First-principles data

Formula	Case	Functional	ΔE_mix vs. isostructural 2D BiSb3Te6 and 2D BiSb3Se6 [meV/atom]
BiSb3Te5Se	free-standing 2D crystal	PET-OMAD-S (machine-learned potential)	10.66